First-principles data

zincblende SiGe(110) surface [F-43m, cubic], 21.8 Å film, hydrogen-capped / DFT-PBEsol (remark: doubtful: it includes the strain energy of another functional's geometry) / surface formation energy with respect to the bulk and H2 molecules: 0.313 J/m2
2H-carborundum(10-10) surface, 13.3 Å film, hydrogen-capped / DFT (r2SCAN) / surface formation energy with respect to the bulk and H2 molecules: 0.009 J/m2